CoSi<sub>2</sub> (space group Fm-3m), S randomly substituted for Si, c = 2.9/100 per lattice site, or 4% relative to Si sites only / DFT-PBEsol / typical distance from S to the nearest S 4.16 Å / typical distance from S to the nearest Co 2.19 Å / typical distance from S to the nearest Si 2.70 Å / typical distance from Co to the nearest Co 3.71 Å / typical distance from Co to the nearest Si 2.28 Å / typical distance from Si to the nearest Si 2.62 Å